DFT results

Q: What does HSE give for As2Se2S [R-3m, rhombohedral]?
A: The calculated band gap is 0.86 eV.
Measurements on As2Se2S (amorphous) find an optical gap of 1.62 eV (298 K, photon energy where absorption coefficient is about 8 cm-1, optical transmission).